Calculations on Cu3 Ni2 Pt3 (space group #71) with r2SCAN meta-GGA yield a volume of 13 Å^3/atom.
Calculations on Co2Ni3 (space group I4/mmm) with r2SCAN meta-GGA yield a magnetic moment per atom of 1.2 μB per atom.
With r2SCAN meta-GGA, we obtain for Ga1 Mn1 Ni3 (space group #15) a density of states at the Fermi energy of 0.53 per eV per atom.
Calculations on As2 Hg1 (space group #164) with GW (G₀W₀@HSE06) yield a computed min. direct gap of 1.60 eV, a quasiparticle weight at the valence band maximum of 0.78, a quasiparticle renormalization factor Z at the CBM of 0.80, a computed band gap with SOC of 0.68 eV and a computed minimum direct band gap with spin-orbit coupling of 1.55 eV.